Computed values

Task: estimate the DFT (PBEsol) result for the (11-20) surface of CoFe (space group P-6m2) (6.1 Å film) (remark: doubtful).
Answer: net magnetic moment 2.26 μB/atom

Q: What does hybrid DFT (HSE06) give for Ni2SbPS6 (space group P31m)?
A: The net magnetic moment is 0.20 μB/atom.

Task: estimate the LAK result for V2Te3 (space group R-3).
Answer: net magnetic moment 0.82 μB/atom

Task: estimate the DFT (PBEsol) result for the (100) surface of PtNi5 (space group C2/m) (18.4 Å film).
Answer: net magnetic moment 0.62 μB/atom

Task: estimate the DFT (PBEsol) result for the (100) facet of O'3-sodium nickel dioxide (space group C2/m) (10.0 Å film).
Answer: net magnetic moment 0.25 μB/atom

Task: estimate the DFT (PBEsol) result for the (110) surface of Co2ZnSn (space group P4/mmm) (4.3 Å film).
Answer: net magnetic moment 0.65 μB/atom

Task: estimate the DFT (PBE) result for the (111) surface of bcc Fe (space group Im-3m) (4.1 Å film).
Answer: net magnetic moment 2.72 μB/atom

Task: estimate the DFT (LDA) result for chromium orthoniobate (CrNbO4) (space group I-4m2).
Answer: net magnetic moment 0.49 μB/atom

Q: What does DFT (PBE) give for the (111) facet of Cu3Au-type PtNi3 (8.4 Å film)?
A: The net magnetic moment is 0.66 μB/atom.

Q: What does DFT (LDA) give for the (110) surface of Fe3Si (space group Fm-3m) (3.9 Å film)?
A: The net magnetic moment is 1.51 μB/atom.

Task: estimate the DFT (PBEsol) result for HfFeGe (space group P-62m) (remark: doubtful).
Answer: net magnetic moment 0.08 μB/atom

Q: What does DFT (PBEsol) give for the (111) facet of L12 Pd3Fe (8.8 Å film)?
A: The net magnetic moment is 1.05 μB/atom.

Q: What does DFT (LDA) give for the (101) facet of manganese distannide (MnSn2) (space group I4/mcm) (4.1 Å film)?
A: The net magnetic moment is 0.89 μB/atom.

Q: What does revPBE give for RuVO3 (space group R3c)?
A: The net magnetic moment is 0.20 μB/atom.

Q: What does DFT (PBE) give for the (101) facet of iron hemiboride (Fe2B) (space group I4/mcm) (6.4 Å film)?
A: The net magnetic moment is 1.43 μB/atom.

Q: What does revPBE give for a (110) thin film of CoTi (about 8 Å thick, with Pt for the outermost Ti)?
A: The net magnetic moment is 0.56 μB/atom.

Task: estimate the DFT (r2SCAN) result for the (110) surface of L10 MnGa (space group P4/mmm) (15.3 Å film).
Answer: net magnetic moment 1.55 μB/atom

Task: estimate the DFT (r2SCAN) result for YVSi2S2 (space group P4mm).
Answer: net magnetic moment 0.18 μB/atom

Q: What does AM05 give for the (100) facet of RbMnTe2 (space group I-4m2) (8.6 Å film)?
A: The net magnetic moment is 1.00 μB/atom.

Q: What does DFT (LDA) give for KMnFeAs2 (space group Cmme)?
A: The net magnetic moment is 0.49 μB/atom.

Q: What does DFT (PBEsol) give for the (110) facet of CoNiCu (space group I4mm) (7.0 Å film)?
A: The net magnetic moment is 0.78 μB/atom.

Task: estimate the hybrid DFT (HSE06) result for AuCrS2 (space group R-3m).
Answer: net magnetic moment 0.75 μB/atom

Task: estimate the PBE+U result for a (100) film of MnCoF4 (about 10 Å thick ({110} on the underlying tetragonal axes), with Cl for the outermost F).
Answer: net magnetic moment 1.33 μB/atom

Task: estimate the DFT (PBEsol) result for the (11-20) facet of CdMnTe2 (space group P-3m1) (4.1 Å film).
Answer: net magnetic moment 1.25 μB/atom